Calculations on a pair made of substitutional Mg and substitutional Be in cubic C (carbon) (Fd3̄m) (charge -1, spin 1/2, about Cs symmetry, nucleus: Be with 6 C at 1.62 to 1.92 Å and 1 Mg at 1.91 Å, part of the defect, 3.43 Å from the atom with the most spin) with PBEsol on HSE06 geometries yield an isotropic part of the beryllium-9 hyperfine coupling tensor of 0.50 MHz, a dipolar hyperfine coupling constant T of ⁹Be (A∥ = a_iso + 2T) of -0.12 MHz, a ⁹Be nuclear quadrupolar coupling constant CQ of 2.10 MHz and an integrated spin magnetization in the atom's Voronoi volume of 0.004 electrons.

With PBEsol on HSE06 geometries, we obtain for B-site Be in hexagonal boron nitride (at the measured lattice, charge 0, spin 1/2, about C2v symmetry, nucleus: Be with 3 N at 1.54 to 1.58 Å, part of the defect, 1.58 Å from the atom with the most spin) an isotropic part of the beryllium-9 hyperfine coupling tensor of 2.29 MHz, a dipolar hyperfine coupling constant T of ⁹Be (A∥ = a_iso + 2T) of -0.47 MHz, a ⁹Be nuclear quadrupolar coupling constant CQ of 2.39 MHz and an integrated spin magnetization in the atom's Voronoi volume of -0.002 electrons.